optB88-vdW gives Pt₇Ni in Fm3̄m (+1% biaxial strain parallel to (001)) (remark: doubtful) a net moment of 0.2 μB/atom.
PET-MAD-S 1.6 (machine-learned potential) predicts that Na3Tl2Br5 in C2/m has a bulk modulus of 19 GPa.
r2SCAN+D4 gives BeCu₂Br₄ in I4̄2m a mean electron mass of 0.28 m_e.
DFT (LDA) gives ordered Cd₀.₂₅Hg₀.₂₅Zn₀.₅S in R3m (remark: without LO-TO splitting) a top optical phonon of 347 cm-1.
MACE-MPA-0 (machine-learned potential) predicts that ordered Cd₀.₄Zn₀.₆S₀.₄Te₀.₆ in R3m (at p = 1.5 GPa) has a lowest optical phonon at the zone centre (negative if imaginary) of 21.11 cm⁻¹.
WC predicts that Pd₂CdZn₆ in P6̄2m has a density of states within about 0.2 eV of the Fermi level of 0.310 states/eV per atom.
DFT-PBEsol gives ordered Na₀.₅Li₀.₅BeSb in P3̄m1 (+3.6% strain applied along the [112̄0] axis) (remark: without LO-TO splitting) a top optical phonon of 465 cm-1.
HSEsol predicts that Pd₃Cu₅ in Cmmm (remark: doubtful) has a density of states within about 0.2 eV of the Fermi level of 0.247 states/eV per atom.
DFT-PBEsol predicts that InAl3Sb4 in Pmm2 (+1.6% uniaxial strain along [100], other dimensions held) (remark: doubtful) has a mean electronic relative permittivity of 13.32 and a long-wavelength refractive index (mean over directions) of 3.650.
DFT-r2SCAN gives SrSnSe₂ in Cm a mean electron mass of 0.22 m_e.
TASK gives ScAl₂N₃ in Imm2 a calculated band gap of 3.6 eV.
SG4 gives BaPbSe₂ in P6₃/mmc (remark: without LO-TO splitting) a top optical phonon of 167 cm-1.